## rhombohedral SrBiMnFeO6 in R3, #146
r²SCAN+U results
net moment per magnetic atom with spins free to turn: 4.00 μB

## orthorhombic Mg3FeRu3Sb2TeO20 in Cmm2, #35
r²SCAN results
net moment per magnetic atom with spins free to turn: 0.83 μB

## spinel Cu2GeO4
r²SCAN+U results
net moment per magnetic atom with spins free to turn: 0.00 μB

## cubic Th2Mo2O7 in Fd-3m, #227
r²SCAN+U results
net moment per magnetic atom with spins free to turn: 0.00 μB

## rhombohedral Cu3Re2O10 in R-3m, #166
r²SCAN+U results
net moment per magnetic atom with spins free to turn: 0.33 μB

## MnFe6In4AlO18 in P1
r²SCAN+U+rVV10 results
net moment per magnetic atom with spins free to turn: 0.00 μB

## tetragonal SrCuO2
r²SCAN+U results
net moment per magnetic atom with spins free to turn: 0.00 μB

## cubic Na4Sr4Ti3GeRu4O24 in P-43m, #215
r²SCAN results
net moment per magnetic atom with spins free to turn: 0.00 μB

## orthorhombic CsSrFe3O6 in Pca2_1, #29
r²SCAN+U results
net moment per magnetic atom with spins free to turn: 0.00 μB

## cubic Th2W2O7 in Fd-3m, #227
r²SCAN+U results
net moment per magnetic atom with spins free to turn: 0.00 μB

## Cu3TcO4 in P-43m
r²SCAN+U results
net moment per magnetic atom with spins free to turn: 0.00 μB

## tetragonal CuOsO3 in I4_122, #98
r²SCAN+U results
net moment per magnetic atom with spins free to turn: 0.00 μB

## cubic Ba2MgIrO6 in Fm-3m, #225
r²SCAN results
net moment per magnetic atom with spins free to turn: 0.00 μB

## triclinic SrBi5O9 in P1, #1
r²SCAN+rVV10 results
net moment per magnetic atom with spins free to turn: 0.00 μB

## cubic La2Tc2O7 in Fd-3m, #227
r²SCAN results
net moment per magnetic atom with spins free to turn: 0.00 μB

## orthorhombic ZnW2O6 in Pmn2_1, #31
r²SCAN+U results
net moment per magnetic atom with spins free to turn: 0.00 μB